DFT results

At the PBEsol level, rhombohedral BiAlO<sub>3</sub> [R3c, No. 161] (-3% biaxial strain in the (0001) plane, other dimensions held) shows a direction-averaged hole mass m<sub>h</sub> (harmonic mean) of 1.639 m₀ and a mean in-plane stress σ<sub>∥</sub> (positive = tensile) of -14.84 GPa. According to PBE+D3(BJ), BiSb2Se3 [P3m1] (on the lattice of BiSb2Te3) (remark: doubtful) has an average DOS within approximately ±0.4 eV of the Fermi level of 0.146 states/eV per atom.